DFT results

Within r²SCAN, Ga3Hf2 (space group #139) is found to have a transport spin polarisation P_t (negative for minority spin) of 0.00 %, a lowest plasma frequency ω_p along any direction of 2.97 eV, a plasma frequency maximized over polarization directions of 6.08 eV, a ρλ figure of merit of 10.7 10⁻¹⁶ Ω m², a ρ_0λ along the optimal transport axis of 8.4 10⁻¹⁶ Ω m² and a resistivity–mean free path product along the least favorable axis of 22.7 10⁻¹⁶ Ω m². Within r²SCAN, ZnRh3Sr2 (space group #166) is found to have a transport spin polarisation P_t (negative for minority spin) of 0.00 %, a lowest plasma frequency ω_p along any direction of 1.90 eV, a plasma frequency maximized over polarization directions of 3.53 eV, a ρλ figure of merit of 21.2 10⁻¹⁶ Ω m², a ρ_0λ along the optimal transport axis of 16.4 10⁻¹⁶ Ω m² and a resistivity–mean free path product along the least favorable axis of 50.3 10⁻¹⁶ Ω m². Within r²SCAN, SnAlV4 (space group #65) is found to have a transport spin polarisation P_t (negative for minority spin) of 0.00 %, a lowest plasma frequency ω_p along any direction of 0.69 eV, a plasma frequency maximized over polarization directions of 2.60 eV, a ρλ figure of merit of 20.8 10⁻¹⁶ Ω m², a ρ_0λ along the optimal transport axis of 14.1 10⁻¹⁶ Ω m² and a resistivity–mean free path product along the least favorable axis of 142.7 10⁻¹⁶ Ω m².